Computed values

ordered Sc₀.₂₅In₀.₇₅N (Pm3̄m), (001) in-plane biaxial strain of -1.5% by GGA-PBEsol => lowest zone-centre optic mode frequency (negative when imaginary) 110.1 cm⁻¹
Mg₂SiO₄ (P3̄m1), +2% strain applied along the [0001] axis by rigid-ion Morse (force field) => lowest zone-centre optic mode frequency (negative when imaginary) 100.0 cm⁻¹
L12 PdCu3 (Pm-3m), +2% biaxial strain in the (001) plane, other dimensions held by GGA-PBEsol => lowest zone-centre optic mode frequency (negative when imaginary) 139.3 cm⁻¹
CuCNO (R3m) by MACE-MPA-0 (machine-learned potential) => lowest zone-centre optic mode frequency (negative when imaginary) -149.5 cm⁻¹
O3-NaScO2 (R-3m), -2.4% uniaxial strain along [0001] by PET-MAD-S 1.6+D3(BJ) (machine-learned potential) => lowest zone-centre optic mode frequency (negative when imaginary) 198.4 cm⁻¹
SnGe2Si3N8 (Pm) by MACE-MPA-0 (machine-learned potential) => lowest zone-centre optic mode frequency (negative when imaginary) 88.52 cm⁻¹
In₄GaPSb₄ (Cm) by MACE-MPA-0 (machine-learned potential) => lowest zone-centre optic mode frequency (negative when imaginary) 40.57 cm⁻¹
GaVO4 (I-4m2) by GGA-PBE => lowest zone-centre optic mode frequency (negative when imaginary) -352.6 cm⁻¹
Ca₂TiSnO₆ (P4/mmm) by SevenNet-0 (machine-learned potential) => lowest zone-centre optic mode frequency (negative when imaginary) -172.5 cm⁻¹
W₄HfCN₄ (R3m) by MACE-MPA-0 (machine-learned potential) => lowest zone-centre optic mode frequency (negative when imaginary) -77.41 cm⁻¹
B2 AuZn (Pm3̄m), [001]–[110] shear strain: +3% by PBE+D4 (remark: doubtful: the differences between the cells may be largely numerical noise or rounding) => lowest zone-centre optic mode frequency (negative when imaginary) 151.9 cm⁻¹
Zr₃CN₂ (I4/mmm) by MACE-MPA-0 (machine-learned potential) => lowest zone-centre optic mode frequency (negative when imaginary) 145.4 cm⁻¹
In₄P₂AsSb (P4̄m2), pressure: 8 GPa by r²SCAN => lowest zone-centre optic mode frequency (negative when imaginary) 27.30 cm⁻¹
Cs₂AgSbCl₆ double perovskite, [110]–[001] shear strain: +1.8% by GGA-PBEsol => lowest zone-centre optic mode frequency (negative when imaginary) 12.45 cm⁻¹, direction-averaged optical dielectric constant 4.845, n_avg (long-wavelength limit, mean over directions) 2.201
RbAgF₃ (Pm3̄m), +1% strain applied along the [111] axis by r²SCAN => lowest zone-centre optic mode frequency (negative when imaginary) 73.94 cm⁻¹
ScLuF6 (P2/m) by PET-MAD-S 1.6 (machine-learned potential) => lowest zone-centre optic mode frequency (negative when imaginary) -81.69 cm⁻¹
CaMgH₄ (P2₁/m), (010) in-plane biaxial strain of -1.5% by GGA-PBE => lowest zone-centre optic mode frequency (negative when imaginary) 110.7 cm⁻¹
Pb2V2O7 (Fd-3m) by PET-MAD-S 1.6 (machine-learned potential) => lowest zone-centre optic mode frequency (negative when imaginary) -337.5 cm⁻¹
Al₃BAs₄ (P4̄3m) by r2SCAN+D4 => lowest zone-centre optic mode frequency (negative when imaginary) 113.1 cm⁻¹, direction-averaged optical dielectric constant 9.336
ordered HgS₀.₅Se₀.₅ (P3m1), +1% strain applied along the [0001] axis by PET-OMat-S (machine-learned potential) => lowest zone-centre optic mode frequency (negative when imaginary) 24.47 cm⁻¹
SiO2 (P6222), +1.5% biaxial strain in the (10-10) plane by non-SCC DFTB (tight binding) => lowest zone-centre optic mode frequency (negative when imaginary) 21.50 cm⁻¹
TaAgCo₂ (P4/mmm) by SevenNet-0 (machine-learned potential) => lowest zone-centre optic mode frequency (negative when imaginary) 80.55 cm⁻¹
InGa2As3 (Imm2), +0.5% biaxial strain in the (010) plane by MACE-MPA-0 (machine-learned potential) => lowest zone-centre optic mode frequency (negative when imaginary) 60.01 cm⁻¹
TiAl₂ (Fm3̄m) by GGA-PBEsol => lowest zone-centre optic mode frequency (negative when imaginary) 244.5 cm⁻¹